At the r²SCAN+rVV10//rev-vdW-DF2 level, the reaction cyclo[C(CH3)CH2CH2CH2CH2]* → cyclo[C(CH3)CH2CH2CH2CH]* + H* on Al-terminated D023-ZrAl3(110) (remark: not checked against measurements) shows a reaction energy (each species adsorbed separately) of 0.08 eV.
At the optB88-vdW//rev-vdW-DF2 level, the formation of cyclo[CCHCHCHCH]* and H* from a chemisorbed Cp ligand on Pt(111) (remark: not checked against measurements) shows a reaction energy (each species adsorbed separately) of 0.89 eV.
According to r²SCAN+rVV10, the reaction Ge-Se + H2O → Ge-OH + H-Se of one molecule with one Ge-Se bond in glassy GeSe2 (at a typical Ge–Se–Ge linkage of 101°, breaking bond 2.4 Å, target Ge bonded to 4 Se, leaving Se to 2 Ge) (remark: this method missed its lab check on reaction energies; a learned potential made the glass) has a reaction energy (from the free gas and the empty glass, negative if favourable) of 0.45 eV.
At the rev-vdW-DF2//r²SCAN+rVV10 level, the etch step (*O)2SiF2 + ClF3(g) → (*O)SiF3 + *OClF2 (ClF3 breaking the Si-O back bond; once the site has reacted with 1 HF) on low-cristobalite SiO2(101) surface with 4.9 F per 100 Å² (simulation cell of 1.63 nm²) (remark: not checked against measurements) shows a reaction energy (from the separated reactants to the product, at the best site found) of -0.62 eV.